Computed values

interstitial O near the interface of amorphous HfO2 on amorphous In3GaZn2O8, 4.3 Å into the amorphous In3GaZn2O8 from interface 2, bonded to 2 In + 2 Zn at charge +2, bonded to 3 In + 1 Zn at charge -2
functional: HSE06
remark: one site in one model; the defect moves or rebonds away from this site; its depth differs with its charge; this method missed its lab check
isotropic O-17 hyperfine coupling constant of the atom with the largest spin density, charge state +2: -45.9 MHz

O interstitial near the amorphous Al2O3/amorphous InGaZn4O7 interface, 0.7 Å into the amorphous Al2O3 from interface 1, bonded to 1 Al + 3 Zn at charge +1, bonded to 1 Al + 1 Ga + 1 Zn at charge -2
functional: HSE06
remark: one site in one model; the defect moves or rebonds away from this site; its depth differs with its charge; this method missed its lab check
isotropic O-17 hyperfine coupling constant of the atom with the largest spin density, charge state +1: -52.5 MHz

O interstitial near the amorphous Al2O3/amorphous In3GaZn2O8 interface, in amorphous Al2O3, 5.0 Å away from interface 2, relaxed coordination 2 × Al + 1 × O in charge state 0 and 3 × Al in charge state -2
functional: HSE06
remark: one site in one model; its depth differs with its charge; this method missed its lab check
isotropic O-17 hyperfine coupling constant of the atom with the largest spin density, charge state -1: -41.6 MHz

near-interface O interstitial in the o-HfO2(100)/a-SiO2 stack, 4.8 Å inside a-SiO2 from interface 1, Si coordination number 2 (q = 0) and 2 (q = -2)
functional: HSE06
remark: one site in one model; the defect moves or rebonds away from this site; its depth differs with its charge; this method missed its lab check
isotropic O-17 hyperfine coupling constant of the atom with the largest spin density, charge state -1: -45.9 MHz